DFT results

1. Ca3Hf2O7 in Cmc21, partner: Ag(001), face: (1 0 0): r2SCAN+rVV10 with HSE06's edges Schottky barrier for electrons against Ag(001) by r2SCAN+rVV10 with HSE06's edges 3.08 eV, Schottky barrier for holes against Ag(001) by r2SCAN+rVV10 with HSE06's edges 3.09 eV